Calculated properties

We ran HSE06 on r²SCAN geometries on an O atom (bonded to 2 In and 2 Zn; 3.55 Å from the defect) at interstitial H (charge +1; as a hydroxyl; nearest metals Zn at 2.5 Å, Ga at 2.7 Å, In at 2.8 Å, Zn at 2.9 Å and Zn at 3.0 Å) in low-density non-crystalline InGaZnO4 (mass density 5.53 g/cm³) (remark: such values missed their lab check; a learned potential made the glass) and found that its NQCC C_Q for ¹⁷O is -1.26 MHz.